Computed values

We ran MACE-MPA-0 (machine-learned potential) on the (010) surface plane of MnFe3PtNi3 (space group Imm2) (d_slab = 9.0 Å) and found that its γ_surf is 2.28 J/m2. When the (100) surface plane of Sr4CaS5 (space group I4/mmm) (d_slab = 8.4 Å) is calculated with HSE06 hybrid DFT, the γ_surf is 0.84 J/m2.